Computed values

Formula, Symmetry, Case, Theory, Result, measured
AgAlS2 (silver aluminum sulfide), "P6_3/mmc, No. 194", -, DFT (r2SCAN), lowest optical phonon frequency at Γ (imaginary shown as negative) 17.54 cm-1; mean electronic dielectric constant ε_∞ 6.354; long-wavelength refractive index n_∞ averaged over polarisation directions 2.521; linear birefringence (e-ray index minus o-ray index) 0.248, "AgAlS2 (chalcopyrite, I-42d): refractive index 2.3"
Cu2 In2 S1 Te3, "C2, No. 5", -, PET-OMat-S (machine-learned potential), lowest optical phonon frequency at Γ (imaginary shown as negative) 50.87 cm-1, -
KInW2O8, P-3m1, on the lattice of RbInW2O8, DFT (r2SCAN), lowest optical phonon frequency at Γ (imaginary shown as negative) 33.72 cm-1; mean electronic dielectric constant ε_∞ 2.716; long-wavelength refractive index n_∞ averaged over polarisation directions 1.648; linear birefringence (e-ray index minus o-ray index) -0.034, -
CdSn3TeSSe2, Amm2, on the lattice of CdZn3TeSSe2, DFT (r2SCAN), lowest optical phonon frequency at Γ (imaginary shown as negative) -85.86 cm-1, -
Cl6 Li1 Sr1 Tl1, "P312, No. 149", -, MACE-MPA-0 (machine-learned potential), lowest optical phonon frequency at Γ (imaginary shown as negative) -122.4 cm-1, -
rutile tin dioxide, -, "[001], [110] shear strain component = +3.6%", PET-MAD-S 1.6+D3(BJ) (machine-learned potential), lowest optical phonon frequency at Γ (imaginary shown as negative) 105.0 cm-1, -
tetragonal scheelite bismuth vanadate, "I4_1/a, No. 88", -, SG4, lowest optical phonon frequency at Γ (imaginary shown as negative) 71.78 cm-1, -
Ra2 S3 Sr1, "Immm, No. 71", -, DFT (PBEsol), lowest optical phonon frequency at Γ (imaginary shown as negative) 58.41 cm-1; mean electronic dielectric constant ε_∞ 4.890; long-wavelength refractive index n_∞ averaged over polarisation directions 2.211, -
Ag2 Cd1 S3 Se1 Sn1, "Cm, No. 8", -, PET-MAD-S 1.6 (machine-learned potential), lowest optical phonon frequency at Γ (imaginary shown as negative) 30.86 cm-1, -
Ag1 F3 Sn1, "P1, No. 1", -, DFT (PBEsol), lowest optical phonon frequency at Γ (imaginary shown as negative) 42.15 cm-1; mean electronic dielectric constant ε_∞ 4.182; long-wavelength refractive index n_∞ averaged over polarisation directions 2.045, -
Cl3 Na1 Zn1, "R-3, No. 148", at the lattice parameters of NaMnCl3, HISS, lowest optical phonon frequency at Γ (imaginary shown as negative) 53.27 cm-1, -
Co2 La2 Si1 Sn1, "P4mm, No. 99", -, MACE-MPA-0 (machine-learned potential), lowest optical phonon frequency at Γ (imaginary shown as negative) 73.81 cm-1, -
In4 Sr3, "Immm, No. 71", -, hybrid DFT (HSE06), lowest optical phonon frequency at Γ (imaginary shown as negative) 40.55 cm-1, -
Co1 Ga1 Sc1 Zn1, "F-43m, No. 216", -, hybrid DFT (HSE06), lowest optical phonon frequency at Γ (imaginary shown as negative) 80.16 cm-1, -
In3YSb2Se6, Cm, -, DFT (PBEsol), lowest optical phonon frequency at Γ (imaginary shown as negative) 41.74 cm-1, -
Mg3 Nb2 O8, "R-3m, No. 166", -, DFT (PBEsol), lowest optical phonon frequency at Γ (imaginary shown as negative) 133.2 cm-1; mean electronic dielectric constant ε_∞ 3.596; long-wavelength refractive index n_∞ averaged over polarisation directions 1.896; linear birefringence (e-ray index minus o-ray index) 0.040, -